Computed values

MACE-MPA-0+D3(BJ) (machine-learned potential) gives germanium at the indium position in TaRu2In in P4/mmm (1-in-8 replacement) a substitutional energy of -0.15 eV.
DFT-LDA gives bismuth at the tellurium position (site 1 of 4) in InAl3Te4 in P6_3mc (1-in-24 replacement) (remark: doubtful: it includes the strain energy of another functional's geometry) a substitutional energy of 1.45 eV.
DFT (PBEsol) gives Al substituting for In in Mg2Rh3In in P4/mmm (1 in 4) a substitutional energy of -1.11 eV.
SCAN+rVV10 gives indium at the aluminum position in Ga5AlP2Sb4 in P3m1 (1-in-4 replacement) (remark: doubtful: it includes the strain energy of another functional's geometry) a substitutional energy of 0.32 eV.
r²SCAN+SOC gives phosphorus at the nitrogen position (site 3 of 5) in InGa5N5Sb in P3m1 (1-in-15 replacement) a substitutional energy of 1.17 eV.
HSE06 hybrid DFT predicts that silicon at the antimony position in Ag3SbTe4 in Pmn2_1 (1-in-4 replacement) (remark: doubtful: it includes the strain energy of another functional's geometry) has a substitutional energy of -0.13 eV.
r²SCAN+rVV10 predicts that indium at the gallium position (site 2 of 2) in Ga3Al4BN8 in Cm (1-in-12 replacement) (remark: doubtful: it includes the strain energy of another functional's geometry) has a substitutional energy of 1.98 eV.
PET-OMat-S (machine-learned potential) predicts that Ag substituting for Cd in Cu2CdGeS3Se in Cm (1 in 4) has a substitutional energy of 0.79 eV.
optB88-vdW gives Lu substituting for Ca in CaWO4 in C2/c (1 in 4) (remark: doubtful: it includes the strain energy of another functional's geometry) a substitutional energy of 0.48 eV.
DFT (PBEsol) gives zinc at the silver position in AgCuIn2Te4 in I-42m (1-in-4 replacement) a substitutional energy of 0.03 eV.
MACE-MPA-0 (machine-learned potential) predicts that Zr substituting for La (site 1 of 2) in LaZnSn in P63/mmc (1 in 12) has a substitutional energy of 1.80 eV.
r2SCAN meta-GGA predicts that nickel at the palladium position in Nb6VPd in I4/mmm (1-in-4 replacement) has a substitutional energy of 0.49 eV.